DFT results

Crystal & Symmetry & System & Functional & Optical absorption edge taken at α = 1 μm⁻¹ [eV] \\
\hline
inverse trirutile Mn$_2$TeO$_6$ & P4$_2$/mnm, #136 & gap: HSE06, wavelength: 365, thickness: 500 & r2SCAN with independent particles and HSE06's gap, where absorption reaches 1 per μm & 2.37 \\
orthorhombic VTbO$_3$ & Pnma, #62 & - & r2SCAN+U with independent particles and r2SCAN+U's gap, where absorption reaches 1 per μm & 1.58 \\